α-quartz SiO2(10-10) with 7.6 vicinal silanols per nm², etch step (*O)3Si(OH) + HF(g) → (*O)3SiF + H2O(g) (HF replacing OH, with a neighbouring group of the surface as the proton's relay), supercell cross-section 1.31 nm²
functional: HSE06-D3(BJ)//r²SCAN+rVV10
theoretical band gap of the thin slab before the reaction step, including surface states: 7.54 eV
HOMO level of the slab before the etch step (E_vac = 0): -9.41 eV
slab conduction band minimum (CBM) including surface states, relative to vacuum, before reaction: -1.87 eV
theoretical E_LUMO − E_HOMO of the reacted thin slab (surface states counted, any gas product removed): 7.33 eV
vacuum-referenced energy of the slab's highest occupied state after reaction and desorption of any volatile product: -9.11 eV
vacuum-referenced energy of the slab's lowest unoccupied state after reaction and desorption of any volatile product: -1.78 eV